Calculated properties

Compound, Space group, Case, experiment, Functional, Result
orthorhombic Sc₂NiAs, "Amm2, No. 38", -, -, LDA, average volume per atom 17 Å³/atom
NiGaAs, F-43m, -, -, LDA, minimum optical phonon frequency ω_min at the Γ point (imaginary modes negative) 184.0 cm-1
tetragonal CaFe₂Al₃, "P4/mmm, No. 123", lattice fixed to that of CaRu₂Al₃, -, r²SCAN+SOC, mean density of states in a window of roughly ±0.2 eV centred on EF 0.505 states/eV per atom; maximum site-projected spin moment 2.379 μB; magnitude of the largest atomic orbital magnetic moment 0.043 μB
trigonal Rh₃P₃ICl₅, "P31m, No. 157", -, -, r²SCAN+D3(BJ), average volume per atom 21 Å³/atom
CdZn3Se2Te2, Cm, -, -, PBEsol, average volume per atom 27 Å³/atom
orthorhombic TaRuAgNi, "Pmmm, No. 47", -, -, HSE06, calculated band gap Eg 0.0 eV
wurtzite beryllium sulfide, "P6₃mc, No. 186", "+2% (0001) biaxial strain, out-of-plane dimension fixed", unstrained BeS (F-43m): band gap 5.5 eV, TASK, calculated band gap Eg 5.1 eV
Zn2Ge, Fm-3m, -, -, LDA, average volume per atom 17 Å³/atom